DFT results

* cesium sodium telluride (CsNaTe) (P4/nmm, No. 129): r2SCAN with spin–orbit coupling spin-orbit-induced spin splitting in the valence band 0.00 meV, coefficient α of the SOC-induced valence-band spin splitting 0.00 eV Å, spin splitting ΔCB 0.00 meV, spin-splitting coefficient α for conduction electrons 0.00 eV Å
* lithium technetium gallium hydride (Li2TcGaH6) (Cm, No. 8): r2SCAN with spin–orbit coupling spin-orbit-induced spin splitting in the valence band 10 meV, coefficient α of the SOC-induced valence-band spin splitting 0.06 eV Å, spin splitting ΔCB 10 meV, spin-splitting coefficient α for conduction electrons 0.11 eV Å
* strontium zirconium oxide (SrZrO3) (Imma, No. 74): r2SCAN with spin–orbit coupling spin-orbit-induced spin splitting in the valence band 0.00 meV, coefficient α of the SOC-induced valence-band spin splitting 0.00 eV Å, spin splitting ΔCB 0.00 meV, spin-splitting coefficient α for conduction electrons 0.00 eV Å
* C13H7ClF3NO2S (P-1, No. 2): r2SCAN with spin–orbit coupling spin-orbit-induced spin splitting in the valence band 0.00 meV, coefficient α of the SOC-induced valence-band spin splitting 0.00 eV Å, spin splitting ΔCB 0.00 meV, spin-splitting coefficient α for conduction electrons 0.00 eV Å